LAK on r²SCAN geometries gives bulk AlP (F-43m) in which 1.56% of the phosphorus sites are occupied by carbon (impurity density 3.8×10²⁰ cm⁻³) (periodic array of neutral dopants, at the undoped r2SCAN lattice, no spin-orbit coupling) (remark: the same calculation in HSE06 missed its lab check) an optical effective mass of the undoped host at the same hole concentration in the rigid-band approximation of 0.660 m₀ and a bare plasma energy for the same number of holes in the rigid bands of the undoped host of 0.891 eV.
DFT-r2SCAN predicts that Si3Ge:B (P-4m2, [B] = 1.9×10²⁰ cm⁻³, 0.521% of Si sites) (ordered alloy, periodic array of neutral dopants, site beside 4 Si, at the undoped r2SCAN lattice, site symmetry -42m, no spin-orbit coupling) (remark: the same calculation in HSE06 missed its lab check; another form is close in energy, and other methods may prefer it) has an optical effective mass of the undoped host at the same hole concentration in the rigid-band approximation of 0.315 m₀ and a bare plasma energy for the same number of holes in the rigid bands of the undoped host of 0.908 eV.
TASK on r²SCAN geometries predicts that bulk AlAs (F-43m) in which 3.12% of the arsenic sites are occupied by carbon (impurity density 6.8×10²⁰ cm⁻³) (periodic array of neutral dopants, at the undoped r2SCAN lattice, no spin-orbit coupling) (remark: the same calculation in HSE06 missed its lab check) has an optical effective mass of the undoped host at the same hole concentration in the rigid-band approximation of 0.554 m₀ and a bare plasma energy for the same number of holes in the rigid bands of the undoped host of 1.30 eV.
LAK on r²SCAN geometries predicts that Zn-doped InAlP2 (P-4m2, 1.4×10²¹ cm⁻³, 12.5% of In sites substituted) (ordered alloy, periodic array of neutral dopants, at the undoped r2SCAN lattice, no spin-orbit coupling) (remark: the same calculation in HSE06 missed its lab check) has an optical effective mass of the undoped host at the same hole concentration in the rigid-band approximation of 0.733 m₀ and a bare plasma energy for the same number of holes in the rigid bands of the undoped host of 1.60 eV.
TASK on r²SCAN geometries gives Si3Ge:Zn (P-4m2, [Zn] = 7.5×10²⁰ cm⁻³, 2.08% of Si sites) (ordered alloy, periodic array of neutral dopants, site beside 2 Si and 2 Ge, at the undoped r2SCAN lattice, site symmetry mm2, no spin-orbit coupling) (remark: the same calculation in HSE06 missed its lab check; another form is close in energy, and other methods may prefer it) an optical effective mass of the undoped host at the same hole concentration in the rigid-band approximation of 0.344 m₀ and a bare plasma energy for the same number of holes in the rigid bands of the undoped host of 2.46 eV.
HSE06 on r²SCAN geometries predicts that bulk AlSb (F-43m) in which Te substitutes for 6.25% of the Sb (N_Te = 1.1×10²¹ cm⁻³) (periodic array of neutral dopants, at the undoped r2SCAN+rVV10 lattice, no spin-orbit coupling) (remark: this method missed its lab check; the sampled k-points may miss some valleys) has an electron effective mass from the plasma frequency (undoped host in jellium, same n) of 0.381 m₀ and an unscreened plasma frequency of the undoped host with the same number of electrons in a jellium background of 1.97 eV.
DFT-r2SCAN gives Si3Ge:As (P-4m2, [As] = 1.9×10²⁰ cm⁻³, 0.521% of Si sites) (ordered alloy, periodic array of neutral dopants, site beside 2 Si and 2 Ge, at the undoped r2SCAN lattice, site symmetry mm2, no spin-orbit coupling) (remark: the same calculation in HSE06 missed its lab check; another form is close in energy, and other methods may prefer it) an optical effective mass of the undoped host in the rigid-band approximation at the same electron concentration of 0.450 m₀ and an unscreened plasma energy Ep for an equal density of conduction electrons in the frozen band structure of the undoped crystal of 0.759 eV.
DFT-r2SCAN gives anatase TiO2 (I41/amd) with Sb on 1.56% of the Ti sites (4.6×10²⁰ cm⁻³) (periodic array of neutral dopants, at the undoped r2SCAN lattice, no spin-orbit coupling) (remark: the same calculation in HSE06 missed its lab check) an optical effective mass of the undoped host in the rigid-band approximation at the same electron concentration of 0.771 m₀ and an unscreened plasma energy Ep for an equal density of conduction electrons in the frozen band structure of the undoped crystal of 0.904 eV.
HSE06 on r²SCAN geometries gives niobium-doped cubic SrTiO3 (space group Pm-3m), 6.25% Ti-site substitution, 1.0×10²¹ cm⁻³ (periodic array of neutral dopants, at the undoped r2SCAN lattice, no spin-orbit coupling) (remark: this method missed its lab check; forms that distort the whole host were lower) an optical effective mass of the undoped host in the rigid-band approximation at the same electron concentration of 0.692 m₀ and an unscreened plasma energy Ep for an equal density of conduction electrons in the frozen band structure of the undoped crystal of 1.45 eV.
TASK on r²SCAN geometries predicts that InAlP2:Cd (P-4m2, [Cd] = 3.4×10²⁰ cm⁻³, 3.12% of In sites) (ordered alloy, periodic array of neutral dopants, at the undoped r2SCAN lattice, no spin-orbit coupling) (remark: the same calculation in HSE06 missed its lab check) has an optical effective mass of the undoped host at the same hole concentration in the rigid-band approximation of 0.580 m₀ and a bare plasma energy for the same number of holes in the rigid bands of the undoped host of 0.899 eV.